Sr2CaIrS6 (P21/c) | MACE-MPA-0 (machine-learned potential) | lowest optical phonon at the zone centre (negative if imaginary) 32.98 cm⁻¹
Au1 F6 Sb1 (#148) | MACE-MPA-0 (machine-learned potential) | lowest optical phonon at the zone centre (negative if imaginary) 28.20 cm⁻¹
Cu1 O1 Sc1 Te1 (#166) | SevenNet-0 (machine-learned potential) | lowest optical phonon at the zone centre (negative if imaginary) 60.34 cm⁻¹
Mn1 Rh2 Ta1 (#123) | DFT-PBEsol | lowest optical phonon at the zone centre (negative if imaginary) 47.89 cm⁻¹
Cd6S5Se (R3m) | Stillinger-Weber (force field) | lowest optical phonon at the zone centre (negative if imaginary) 42.47 cm⁻¹
Cd2 In2 O5 (#160) | MACE-MPA-0 (machine-learned potential) | lowest optical phonon at the zone centre (negative if imaginary) 38.81 cm⁻¹
cubic Na₃SbSe₄, at p = 4.5 GPa | DFT-PBEsol | lowest optical phonon at the zone centre (negative if imaginary) 68.33 cm⁻¹ | birefringence (extraordinary less ordinary index) 0.000
As1 Cu1 K4 Li1 P1 (#8) | PET-OMAD-S (machine-learned potential) | lowest optical phonon at the zone centre (negative if imaginary) 76.37 cm⁻¹
Al2 C1 S1 (#122) | PBEsol+D3 | lowest optical phonon at the zone centre (negative if imaginary) 183.2 cm⁻¹
MgAl2GeN4 (I-42m) | PET-MAD-S 1.6 (machine-learned potential) | lowest optical phonon at the zone centre (negative if imaginary) 292.2 cm⁻¹
Ca2PtAu (Amm2) | DFT (r2SCAN) | lowest optical phonon at the zone centre (negative if imaginary) 66.48 cm⁻¹
Ga2AlAs3 (I-4m2), +2.4% biaxial strain in the (001) plane | DFT (LDA) | lowest optical phonon at the zone centre (negative if imaginary) 75.75 cm⁻¹